First-principles data

## amorphous InGaZnO4 (cooled at 270 K/ps), O atom (bonded to 1 In, 1 Ga and 1 Zn; 3.72 Å from the defect) at an O vacancy (charge 0; the missing O was bonded to 1 In, 1 Ga and 2 Zn; nearest metals Ga at 1.5 Å, Zn at 1.8 Å, In at 2.3 Å, Zn at 2.6 Å and Ga at 3.4 Å)
r2SCAN results
remark: such values missed their lab check; a learned potential made the glass; the structure isn't a minimum in HSE06; includes a lasting rearrangement of the glass
¹⁷O quadrupolar coupling constant C_Q: 4.83 MHz
asymmetry parameter η of the electric field gradient tensor: 0.47